Task: estimate the scalar-relativistic r²SCAN result for a single gas-phase pair of neutral Br and Cs atoms (lowest-energy spin-unrestricted solution found).
Answer: total spin squared ⟨S²⟩ at an interatomic distance of 1.3 Å 2.00, total spin squared ⟨S²⟩ at an interatomic distance of 1.4 Å 2.00, total spin squared ⟨S²⟩ at an interatomic distance of 1.5 Å 0.00, total spin squared ⟨S²⟩ at an interatomic distance of 1.6 Å 0.16, total spin squared ⟨S²⟩ at an interatomic distance of 1.8 Å 0.00 and total spin squared ⟨S²⟩ at an interatomic distance of 2 Å 0.00

Q: What does r2SCAN give for wurtzite-type AlN with boron substituted on 8.33% of the cation sites (Al₄₄B₄N₄₈ SQS (one configuration), (0001) film strained biaxially by +1%, homogeneous +P to -P or reverse switching through the layered hexagonal structure) (remark: the same calculation in r2SCAN+rVV10 missed its lab check; real films switch at far lower fields)?
A: The ideal coercive field from the steepest point of the switching energy profile, forward is 32.5 MV/cm and the intrinsic coercive field from max. dE/dP along the path, backward switching is 32.5 MV/cm.

Q: What does optB86b-vdW on r²SCAN geometries give for Mo migration by the interstitial mechanism in TiTaN2 (space group I41/amd) (an ordered alloy) (remark: not checked against measurements)?
A: The diffusion barrier along [100] is 1.06 eV, the barrier to long-range 3D migration is 1.06 eV and the formation energy of the highest transition state for Mo migration, referenced to bulk Mo is 9.64 eV.

Q: What does CCSD(T)//ωB97X-D3(BJ) give for the gas-phase dissociative electron attachment e⁻ + Bi(vinyl) → Bi + C2H3⁻ (remark: not checked against measurements)?
A: The thermochemical threshold at 0 K is 1.36 eV.

Task: estimate the RPBE result for interstitial Al in RhAl (space group Pm-3m) (remark: not checked against measurements).
Answer: effective defect formation energy in the stoichiometric compound at 300 °C 7.09 eV

Task: estimate the RPBE on rescaled r²SCAN geometries result for a free-standing 1.13 nm thick (110) film of MoSi₂ (space group #139) (slab of 5 atomic layers, ordered F adlayer (5.6 atoms/nm²) on the top surface, 300 K, transport along [11̄0]) (remark: not checked against measurements).
Answer: G_ball/W 3.75 G₀/nm, Sharvin conductance per unit area 0.254 ×10¹⁵ S/m², ballistic conductance per unit area relative to bulk 2.20, conductivity relative to bulk at the same constant relaxation time 1.42 and ballistic conductance normalised by that of the bare film for the same transport direction 0.662

Task: estimate the r2SCAN result for an O atom (neighbours Ga at 1.85 Å (which has 4 O), Zn at 1.92 Å (4 O), In at 2.09 Å (4 O); 2.61 Å from the defect) at an O vacancy (charge +1; the missing O was bonded to 2 In and 2 Zn; nearest metals Zn at 1.9 Å, In at 2.2 Å, In at 2.3 Å, Zn at 2.5 Å and Zn at 3.2 Å) in a-InGaZnO₄ (cooling rate 270 K/ps) (remark: not checked against measurements; a learned potential made the glass; this form is never the stable one in HSE06).
Answer: ¹⁷O isotropic hfcc -85.0 MHz, principal value of A(¹⁷O) with the smallest magnitude -78.0 MHz, intermediate-magnitude principal value of the ¹⁷O hyperfine tensor -78.0 MHz and principal value of A(¹⁷O) with the largest magnitude -100 MHz

Q: What does optB88-vdW//rev-vdW-DF2 give for Mo/N-terminated β-Mo₂N(001) with adsorbed Mo(CO)₆ (remark: the same calculation in rev-vdW-DF2 missed its lab check on binding energies)?
A: The Gibbs adsorption energy within the harmonic approximation at 200 °C and 10 Pa is -1.96 eV, the Gibbs adsorption energy within the harmonic approximation at 300 °C and 10 Pa is -1.64 eV and the Gibbs adsorption energy within the harmonic approximation at 400 °C and 10 Pa is -1.32 eV.

Q: What does ωB97M-V//ωB97X-D3(BJ) give for gaseous Ir(hfac) (name: (hexafluoroacetylacetonato)iridium) (remark: not checked against measurements; spin-contaminated)?
A: The EA (adiabatic) is 1.75 eV and the negative-ion vertical detachment energy is 2.06 eV.

Task: estimate the transition-state theory on r²SCAN+rVV10 result for the reaction C6H13S* + H2O → HexSH + OH* at a full inhibitor layer of hexanethiol (bound by HexSH → C6H13S* + ½ H2; 6.1 per nm²) on bare (110) face of tungsten (1.48 nm² slab cell, gas phase at 10 Pa) (remark: this method missed its lab check on layers' densities and losses; a higher saddle may lie on the way; an unconfirmed saddle; the reference surface relaxed to a lower form; the saddle may be that of another motion; with estimated vibrations).
Answer: log10 kr (reverse reaction, kr in s⁻¹) at 250 °C 11.9 and log10 γ (γ = reaction probability per collision) at 250 °C -18.3

Task: estimate the HSE06 on r²SCAN geometries result for a Ga atom (bonded to 4 O; 3.16 Å from the defect) at an O vacancy holding one H (charge +1; as H on metal; the missing O was bonded to 2 In and 1 Ga; nearest metals Ga at 1.8 Å, In at 2.1 Å, In at 2.2 Å, Ga at 3.1 Å and Ga at 3.2 Å) in amorphous In-Ga-Zn oxide (In:Ga:Zn = 1:3:2) (remark: such values missed their lab check; a learned potential made the glass).
Answer: ⁷¹Ga quadrupolar coupling constant C_Q 18.0 MHz

Q: What does r²SCAN molecular dynamics give for the recoil ejection of O from the surface of rearranged form of bare monoclinic HfO2(001) (kick 25° from the outward normal at a random open azimuth to the O atom, which has 2 O-Hf bonds to the surface and is outermost, 1.06 nm² cell at 0 K, one trajectory after a recoil of 10.83 eV)?
A: The potential energy gain after 5.72 fs is 2.40 eV, the potential energy gain after 11.59 fs is 5.57 eV, the potential energy gain after 20.64 fs is 7.68 eV, the potential energy gain after 31.98 fs is 8.69 eV, the potential energy gain after 45.75 fs is 9.27 eV and the potential energy gain after 64.02 fs is 9.62 eV.

Q: What does r²SCAN+rVV10 give for an O atom (bonded to H and C, and to Ti of the surface) of intact adsorbed HCOOH on clean C54-TiSi₂(001) (areal coverage of 0.64 per square nanometer) (remark: the thin slab distorts; the surface is metastable, as it has a lower form)?
A: The d(O–H) is 0.97 angstrom, the d(O–C) is 1.47 angstrom, the bond length between adsorbate O and surface Ti is 2.17 angstrom and the Δz above the uppermost heavy atom of the adsorbate-free surface is 2.0 angstrom.

Q: What does r²SCAN+rVV10 with HSE06 band edges + a hydrogenic model with r²SCAN's band mass give for erbium substituting for germanium in alpha-germanium telluride (space group R3m, rhombohedral) (at chemical potentials of 0 eV (Er) and 0 eV (Ge) with respect to the elemental reference phases) (remark: the guest's 4f shell is frozen; not checked against measurements)?
A: The defect formation energy ΔHD,q (q = 0, EF = EV) is -2.54 eV.

Task: estimate the rev-vdW-DF2 result for splitting of chemisorbed CH₃N into adsorbed CH₂N and a hydrogen adatom on Si-terminated CoSi₂(111).
Answer: C–H distance in the transition state, breaking bond 1.58 angstrom, absolute value of the transition-state imaginary frequency, frozen slab 969 cm^-1, q_Bader(ads) at the TS -1.20 e and ZPE difference between transition state and initial state -0.14 eV

Task: estimate the r²SCAN+rVV10 result for perovskite (SrZrO₃)_8 containing 4 substitutional Ba at Sr positions (one quasi-random cell, stress-free, space group Pmm2) (remark: not checked against measurements).
Answer: effective coordination number of Ba 10.4, maximum displacement of barium atoms from their ideal sites 0.07 angstrom, average distance from Zr to its bonded neighbors 2.098 angstrom, d_min of Zr bonds 2.078 angstrom, effective coordination number of Zr 6 and maximum displacement of zirconium atoms from their ideal sites 0.03 angstrom